{"compound": "Au2BiPb", "space_group": "Amm2, No. 38", "method": "r2SCAN meta-GGA", "E_f [eV atom⁻¹]": -0.05}
{"compound": "Ti13Co8Al9", "space_group": "R3m", "method": "r2SCAN meta-GGA", "net spin moment [μB per atom]": 0.06}
{"compound": "Na2Mn2Se3", "space_group": "C2/c", "method": "r2SCAN meta-GGA", "shortest Mn–Se distance [angstrom]": 2.48, "shortest Na–Se distance [angstrom]": 2.85}
{"compound": "K4NiP2S8", "space_group": "P-1, No. 2", "method": "r²SCAN+SOC", "bandgap (r2SCAN, SOC included) [eV]": 1.51}
{"compound": "CuGa3Ge2Mg3", "space_group": "P-62m, No. 189", "method": "r2SCAN meta-GGA", "wavelength of the reflectance dip [nm]": 500, "dip reflectance [%]": 60}
{"compound": "Co3CuNi3", "space_group": "P63/m, No. 176", "method": "r2SCAN meta-GGA", "average Bader charge of Co [e]": 0.14, "average Bader charge of Ni [e]": -0.10, "average Bader charge of Cu [e]": -0.11}
{"compound": "GaNaO6Pb2", "space_group": "R3, No. 146", "method": "r²SCAN shifted to the HSE06 gap", "refractive index in the long-wavelength limit": 2.31, "ion-clamped dielectric constant": 5.35, "589 nm refractive index": 2.66, "Δn(λ → ∞)": 0.065, "birefringence (λ = 589 nm)": 0.058, "direct absorption edge (α = 1 μm⁻¹) [eV]": 1.89}
{"compound": "Na2Li3AuO4", "space_group": "C2/m", "method": "r2SCAN meta-GGA", "atomic volume [Å³ per atom]": 11.8}